Simulation summary

Mg on In's site in bixbyite In2O3 (Ia-3) (charge 0, spin 1/2, on the In site with 6 O at a mean 2.19 Å, about C2 symmetry, nucleus: In with 6 O at 2.12 to 2.23 Å, 2.23 Å from the atom with the most spin, mean of 2 alike) was studied in HSE06 (remark: a lower, rearranged state exists; the isotropic part lacks core polarization), where its smallest-magnitude principal value of the ¹¹⁵In hyperfine tensor equals -58.1 MHz, its principal ¹¹⁵In hyperfine coupling constant of intermediate magnitude equals -58.7 MHz and its A(¹¹⁵In) principal value (largest in magnitude) equals -63.1 MHz.